## V4O5F7 in P1
r2SCAN+U results
electron density of states mass: 3.7 m_e
effective density of conduction states at 300 K: 1.8e+20 per cm³
distance to the next conduction band of its spin: 0.42 eV
hole mass: 37 m_e
hole density of states mass: 22 m_e
effective density of valence states at 300 K: 2.5e+21 per cm³

## BiBO3 in R-3c
r2SCAN results
electron density of states mass: 1.8 m_e
effective density of conduction states at 300 K: 6.3e+19 per cm³
distance to the next conduction band: 0.63 eV
hole mass: 0.78 m_e
hole density of states mass: 0.78 m_e
effective density of valence states at 300 K: 1.7e+19 per cm³

## C7H8N2O8 in P-1
r2SCAN+rVV10 results
electron density of states mass: 6.0 m_e
effective density of conduction states at 300 K: 3.6e+20 per cm³
distance to the next conduction band: 0.18 eV
hole mass: 10 m_e
hole density of states mass: 13 m_e
effective density of valence states at 300 K: 1.1e+21 per cm³

## Cs3Sc2CrTe6 in C2/m
r2SCAN+rVV10 results
electron density of states mass: 1.3 m_e
effective density of conduction states at 300 K: 3.7e+19 per cm³
distance to the next conduction band of its spin: 0.10 eV
distance to the conduction bottom of the other spin: 0.29 eV
hole mass: 0.48 m_e
hole density of states mass: 0.61 m_e

## Rb3Sn2Br4Cl3 in Imm2
r2SCAN+rVV10 results
electron density of states mass: 1.4 m_e
effective density of conduction states at 300 K: 4.2e+19 per cm³
distance to the next conduction band: 0.00 eV
hole mass: 0.34 m_e
hole density of states mass: 0.80 m_e
effective density of valence states at 300 K: 1.8e+19 per cm³

## Na2Nb2O5Cl2 in I4/mmm
r2SCAN results
electron density of states mass: 1.2 m_e
effective density of conduction states at 300 K: 3.5e+19 per cm³
distance to the next conduction band: 0.03 eV
hole mass: 1.7 m_e
hole density of states mass: 3.9 m_e
effective density of valence states at 300 K: 2e+20 per cm³

## Nd2Cu2O2SeS in P4mm
r2SCAN results
electron density of states mass: 0.39 m_e
effective density of conduction states at 300 K: 6.1e+18 per cm³
distance to the next conduction band: 0.35 eV
hole mass: 1.1 m_e
hole density of states mass: 2.6 m_e
effective density of valence states at 300 K: 1e+20 per cm³

## Yb5O4(SeO3)2Cl3 in C2/m
r2SCAN results
electron density of states mass: 23 m_e
effective density of conduction states at 300 K: 2.7e+21 per cm³
distance to the next conduction band of its spin: 0.00 eV
hole mass: 3.9 m_e
hole density of states mass: 6.5 m_e
effective density of valence states at 300 K: 4.2e+20 per cm³